Q: What does RPBE on rescaled r2SCAN geometries give for a free-standing (100) slab, 0.72 nm thick, of cubic NiAl (Pm-3m) (5 atomic planes, Al termination on each side, ordered O adsorption on the top surface at 6.1 atoms nm⁻², [011] transport at 300 K) (remark: not checked against measurements)?
A: The ballistic conductance per width (Fermi level shifted by -0.2 eV) is 7.64 G₀/nm, the ballistic conductance per width (Fermi level shifted by -0.1 eV) is 7.62 G₀/nm, the ballistic conductance per width (Fermi level shifted by +0.1 eV) is 9.29 G₀/nm and the ballistic conductance per width (Fermi level shifted by +0.2 eV) is 9.24 G₀/nm.

Task: estimate the harmonic transition-state theory on r2SCAN+rVV10//rev-vdW-DF2 result for the reaction Ru(cymene)* → Ru(cyclo[C(C(CH3)2)CHCHC(CH3)CHCH])* + H* on Ru(10-11) (cymene: p-cymene) (remark: the same calculation in rev-vdW-DF2 missed its lab check on barriers).
Answer: log10 of the forward rate constant in s⁻¹ (200 °C) 6.0, log10 of the forward rate constant in s⁻¹ (300 °C) 7.2, log10 of the forward rate constant in s⁻¹ (400 °C) 8.0 and log10 of the backward rate constant in s⁻¹ (300 °C, per site at unit coverages) -1.5

Task: estimate the RPBE ΔSCF on r2SCAN+rVV10 geometries result for a C atom (bonded to H and 2 C, and to Ta of the surface) of intact adsorbed hexafluoroacetylacetone (enol) on TaN(100) (cubic, clean, distorted) (θ = 0.65 nm⁻²) (remark: its lab check passed, but had no case like this; the thin slab distorts; the surface is metastable, as it has a lower form; the slab is probably too thin, so it may be 0.4 eV off).
Answer: core-level C 1s binding energy (from the Fermi level, calibrated to one measured line) 284.86 eV

Task: estimate the r2SCAN+rVV10 result for atomic H adsorbed on α-cristobalite SiO2(101) with 4.9 OCH3 per nm² (θ = 0.61 nm⁻²) (remark: at best metastable, as a reacted form is lower in r2SCAN+rVV10).
Answer: deformation energy of the surface 0.00 eV, interaction energy of the deformed adsorbate and surface -0.09 eV, nonlocal dispersion term of the adsorption energy -0.04 eV, zero-point energy change on adsorption 0.04 eV and highest harmonic wavenumber of the adsorbate 252 cm-1

Task: estimate the scalar-relativistic ωB97M-V result for a pair of neutral V and Ba atoms in vacuum (lowest-lying state found, measured from the free-atom dissociation limit) (remark: not checked against measurements).
Answer: interaction energy (2.2 Å apart) 0.688 eV and interaction energy (2.4 Å apart) 0.033 eV

Task: estimate the r2SCAN+rVV10 result for a free-standing (100) slab of monoclinic (P21/c) HfO2 with 6 cation layers (surface loading of 1 NH3 for every 27 Å² of each face) (remark: the same calculation in HSE06 missed its lab check; sensitive to the arrangement of H; the k-mesh can miss a band edge).
Answer: ionisation energy (from the bulk band edge, mean of both faces) 5.85 eV

Q: What does B2GP-PLYP-D3(BJ)//ωB97X-D3(BJ) give for the gas-phase dissociative electron attachment e⁻ + Ga(allyl)2 → Ga(allyl) + allyl⁻ (remark: not checked against measurements)?
A: The thermochemical threshold energy at 0 K is 0.17 eV.

Q: What does RPBE//rev-vdW-DF2 give for SiCl4(a) → SiCl3(a) + Cl(a) on CoSi(100)-Co/Si (remark: the reactant is unbound in this method, so this means little)?
A: The activation barrier from the adsorbed reactant is 0.82 eV.

Q: What does LC-ωPBE-D3(BJ)/SMD//B3LYP-D4 give for the oxidation of the Si–Si bond in the silicon cluster model Si(SiH3)3-SiH3 by HO2⁻ in aqueous solution (reactants plus 3 explicit H2O, etchant conc. 1 M, multistep oxidative route) (remark: this method missed its lab check; a structure keeps a stray imaginary mode)?
A: The Gibbs energy of the reactant complex relative to the separated reactants (25 °C) is 27.0 kJ/mol.

Task: estimate the DFT-r2SCAN result for hydrogen trapped by the aluminum vacancy in cubic AuAl2 (Fm-3m) (H coordinated by 1 Au and 1 Al, vacancy formation energy included, H referenced to H2 gas and removed Al to elemental Al) (remark: not checked against measurements).
Answer: solution energy (without zero-point energy) 2.23 eV and solution energy (with zero-point energy) 2.25 eV

Q: What does DFT-r2SCAN give for hydrogen interstitial near the heterointerface of an amorphous HfO2 film on amorphous InGaZn4O7 (depth of 0.5 Å in amorphous InGaZn4O7 from interface 2, 1 O neighbor(s) in charge state +1, 2 Zn neighbor(s) in charge state -1, E_F = E_VBM of a-InGaZn4O7, referenced to molecular H2) (remark: one site in one model; its depth differs with its charge; not checked against measurements)?
A: The formation energy (charge -1) is 2.19 eV.

Task: estimate the DFT-r2SCAN result for amorphous indium gallium oxide (1:5 In:Ga) with one O replaced by F (O site originally coordinated by two Ga at 1.84 and 1.87 Å and one In at 2.09 Å) (remark: a learned potential made the glass; not checked against measurements; one site in one model; in a larger cell the conduction band may take its electrons; includes a lasting rearrangement of the glass).
Answer: transition level below conduction band (+1/-1) -0.61 eV

Q: What does r2SCAN+rVV10 give for the reaction Si-H* + SiMe3(NMe2) → Si-NMe2* + SiHMe3 (SiMe3(NMe2) = (dimethylamino)trimethylsilane) on Si0.5Ge0.5(100)-(2×1):H (1 H per dimer atom) (in-plane cell area 1.22 nm²) (remark: this method missed its lab check on barriers; one random arrangement of the alloy)?
A: The activation barrier (from the adsorbed state) is 1.24 eV and the transition-state energy (relative to the separated reactants) is 0.78 eV.

Task: estimate the B2GP-PLYP-D3(BJ)//ωB97X-D3(BJ) result for gaseous InF(OH)2 (name: fluorodihydroxoindium) (remark: not checked against measurements).
Answer: vertical ionization energy 11.72 eV, adiabatic ionization energy 10.71 eV, vertical electron affinity 0.73 eV, adiabatic electron affinity 1.64 eV and anion vertical detachment energy 2.82 eV

Q: What does LAK on r2SCAN geometries give for a Zn atom (bonded to 4 O; 2.90 Å from the defect) at interstitial H (charge +1; as a hydroxyl; nearest metals Zn at 2.4 Å, In at 2.7 Å, In at 2.9 Å, Zn at 2.9 Å and In at 2.9 Å) in InGaZnO4 (amorphous) (remark: such values missed their lab check; a learned potential made the glass; includes a lasting rearrangement of the glass)?
A: The quadrupole coupling C_Q of ⁶⁷Zn is 12.8 MHz.

Task: estimate the DFT-r2SCAN result for an In atom (bonded to 5 O; to 6 O without the defect; 3.25 Å from the defect) at an O vacancy holding one H (charge -1; as H on metal; the missing O was bonded to 3 In; nearest metals In at 2.0 Å, In at 2.0 Å, In at 2.2 Å, In at 3.3 Å and In at 3.8 Å) in amorphous oxide of In and Zn in the atomic ratio 2:1 (remark: such values missed their lab check, which had only other elements; a learned potential made the glass; the structure isn't a minimum in HSE06; it may ionize in a larger cell; metals trap two of the electrons, and in HSE06 such forms are almost never as stable as charge +1; includes a lasting rearrangement of the glass).
Answer: quadrupole coupling C_Q of ¹¹⁵In -290 MHz and field-gradient asymmetry η 0.25

Task: estimate the r2SCAN ΔSCF on r2SCAN+rVV10 geometries result for an S atom (bonded to 4 Mo of the surface) of reacted H2S (split into S (on Mo) and 2 × H (on Mo)) on adsorbate-free Mo (110) facet (θ = 0.89 nm⁻²) (remark: not checked against measurements; other products may be lower).
Answer: core-level S 2p3/2 binding-energy shift (relative to S bonded to 2 H in gaseous H2S, after adding the adsorbate-free surface's work function) -3.96 eV, initial-state part of the S 2p3/2 shift (relative to S bonded to 2 H in gaseous H2S, after adding the adsorbate-free surface's work function) 0.51 eV and final-state (screening) part of the S 2p3/2 shift (relative to S bonded to 2 H in gaseous H2S, after adding the adsorbate-free surface's work function) -4.47 eV

Task: estimate the DFT-r2SCAN result for Mo in an interstitial position in zinc-blende GaAs.
Answer: Bader charge of the Mo atom (defect charge +2) 0.70 e, Bader charge of the Mo atom (defect charge +1) 0.54 e and Bader charge of the Mo atom (defect charge 0) 0.38 e

Q: What does r2SCAN+rVV10 give for the band of the rock of SiH3 bonded to Ge (2 modes per cell) at the reacting site after the step SiH4(g) → SiH3* + H* (at two bonded surface atoms (bare Ge and bare Ge)) on otherwise H-passivated (110) surface of Si (1.3 nm² per periodic cell) (remark: not checked against measurements; this method's intensities are noisy on Si and Ge, and weak ones by twofold or more; the product may have lower forms)?
A: The infrared intensity (per cell, field normal to the surface) is 0.7 km/mol.

Q: What does DD-RSH-CAM give for Ti on the Ge site in tetragonal ordered Ge0.25Si0.75 (P-4m2) (alloy with an ordered atomic arrangement)?
A: The distance from the Ti atom to its nearest neighbour, Si (charge 0) is 2.43 Å and the displacement of the Ti atom from the lattice site (charge 0) is 0.69 Å.

Q: What does transition-state theory on rev-vdW-DF2//r2SCAN+rVV10 give for the reaction N-H* + Ru(cymene)(chd) → N-Ru(chd)(cymene·H)* (Ru(cymene)(chd) = (1,3-cyclohexadiene)(p-cymene)ruthenium) on a-Si3N4 with 4.3 NH2/nm² and 4.3 NH/nm² (1.16 nm² slab cell, gas phase at 10 Pa) (remark: this method missed its lab check on sticking probabilities; a lower path may exist; crowded by its periodic images; its edge-sharing tetrahedra may be unusually reactive; one patch of a glass that a learned potential made; the product can fall back, so it assumes a further step that takes 1 s; the saddle may be that of another motion; the slab has a lower form; with estimated vibrations)?
A: The log10 of the net rate per site in s⁻¹, ignoring competing reactions (150 °C) is -21.3, the log10 of the net rate per site in s⁻¹, ignoring competing reactions (250 °C) is -20.1, the log10 of the net rate per site in s⁻¹, ignoring competing reactions (350 °C) is -19.3 and the log10 of the net rate per site in s⁻¹, ignoring competing reactions (450 °C) is -18.6.

Task: estimate the RPBE//rev-vdW-DF2 result for decomposition of surface-bound CO to atomic C and O on the aluminum-terminated (100) facet of RuAl.
Answer: activation barrier from the adsorbed reactant 1.00 eV and energy of the transition state relative to the gas-phase reactant 0.41 eV

Q: What does ωB97X-D3(BJ) give for gaseous SiH2(NH2)2⁺ (doublet, cation of: diaminosilane)?
A: The Hirshfeld charge on the Si atom is 0.56 e, the Hirshfeld charge on each lone H on the central Si is -0.02 e, the Hirshfeld charge on each amido ligand is 0.24 e, the Hirshfeld spin population on the Si atom is 0.02, the Hirshfeld spin population on each lone H on the central Si is 0 and the Hirshfeld spin population on each amido ligand is 0.49.

Q: What does r2SCAN-D4//ωB97X-D3(BJ) give for gaseous CrI2 (name: chromium diiodide) (remark: not checked against measurements; an electronic state is unsure; probably a little low, as the bonds to iodine come out too short)?
A: The anion vertical detachment energy is 2.90 eV.